When Cu₂HfS₃ (Cmc2₁) (spin-paired calculation) is calculated with r2SCAN+rVV10, the energy of formation is -1.03 eV per atom. When KInSn₄S₁₀ (C2/m) is calculated with r2SCAN+rVV10, the energy of formation is -0.69 eV per atom. When V₃MoC₄ (P6₃/mmc) is calculated with r²SCAN, the energy of formation is -0.44 eV per atom. When Fe₄VSe₅ (C222₁) is calculated with r2SCAN+rVV10, the energy of formation is -0.42 eV per atom. We ran r²SCAN on CaMn₂GeN₄ (Pm) and found that its energy of formation is -0.57 eV per atom. When NiMnTi₂N₄ (P4/mmm) is calculated with r²SCAN, the energy of formation is -1.09 eV per atom. We ran r2SCAN+rVV10 on Cu₃Nb₂N₃S (Pc) and found that its energy of formation is -0.58 eV per atom. We ran r²SCAN on NaAlTe2 (C2) and found that its energy of formation is -0.79 eV per atom.